First-principles data

Zr3Hg2H5 in P4/nmm / r²SCAN+rVV10 / net magnetic moment μ: 0.00 μB per atom
AuNdO₂ in P6₃/mmc / r2SCAN (remark: 4f moments left out) / net magnetic moment μ: 0.00 μB per atom
TlCuWSe4 in I-4 / r²SCAN+rVV10 / net magnetic moment μ: 0.00 μB per atom
BaPaOsIr in Pmmn / r2SCAN / net magnetic moment μ: 0.00 μB per atom
RbSrCl3 in Pnma / r²SCAN+rVV10 / net magnetic moment μ: 0.00 μB per atom
Cs₂SiTe₃ in C2/m / r2SCAN / net magnetic moment μ: 0.00 μB per atom
PdAs₂ (palladium diarsenide) in Pa3̄ / r2SCAN / net magnetic moment μ: 0.00 μB per atom
GaS₃Sc in P3̄m1 / r²SCAN+rVV10 / net magnetic moment μ: 0.00 μB per atom
beta-cobalt(III) oxyhydroxide / r²SCAN+rVV10 / net magnetic moment μ: 0.00 μB per atom
phoenicochroite (dilead chromate oxide) / r2SCAN / net magnetic moment μ: 0.00 μB per atom
CaO₂Zn in R3̄m / r2SCAN / net magnetic moment μ: 0.00 μB per atom
BaCo₄HfSi₄ in P4/mmm / r2SCAN / net magnetic moment μ: 0.00 μB per atom
Li11Ir7Pt4Ga22 in C2/m / BEEF-vdW / net magnetic moment μ: 0.00 μB per atom
HfPd2Ag in I4/mmm / r2SCAN / net magnetic moment μ: 0.00 μB per atom
AcAlO3 in P63/mmc / r2SCAN / net magnetic moment μ: 0.00 μB per atom
Li2RaBaH6 in Fm-3m / r2SCAN / net magnetic moment μ: 0.00 μB per atom
WIr2 in Cm / LDA / net magnetic moment μ: 0.00 μB per atom
I₂La₂Te in R3̄m / r²SCAN+rVV10 / net magnetic moment μ: 0.00 μB per atom
KNO₂ (potassium nitrite) in Imm2 / r2SCAN / net magnetic moment μ: 0.00 μB per atom
Be₂Cu₂Rh in P2/m / r2SCAN / net magnetic moment μ: 0.00 μB per atom
B₁₂Pt₃S₈ in R3̄m / r2SCAN / net magnetic moment μ: 0.00 μB per atom
Pb₅Sn₄Te₁₀ in P4/m / r2SCAN / net magnetic moment μ: 0.00 μB per atom
B2 PdBe in Pm-3m / PBE / net magnetic moment μ: 0.00 μB per atom
C₃MoW₂ in P6₃/mmc / r2SCAN / net magnetic moment μ: 0.00 μB per atom
CuGa₂Ti in P4/mmm / PBE / net magnetic moment μ: 0.00 μB per atom
BiGa₃HfZr in Cmcm / r2SCAN / net magnetic moment μ: 0.00 μB per atom
marcasite-type iron diselenide / r²SCAN+rVV10 / net magnetic moment μ: 0.00 μB per atom
LiCrGeO4 in Imma / r²SCAN+U / net magnetic moment μ: 0.00 μB per atom
CuBe2AlTe4 in P-42m / r²SCAN+rVV10 / net magnetic moment μ: 0.00 μB per atom
MgI (magnesium monoiodide) in P3̄m1 / rev-vdW-DF2 / net magnetic moment μ: 0.00 μB per atom
B₆Ta₂V in P6/mmm / r2SCAN (remark: the magnetic order is undecided) / net magnetic moment μ: 0.14 μB per atom
AlSb (aluminium antimonide) / HSE06+D3 / net magnetic moment μ: 0.00 μB per atom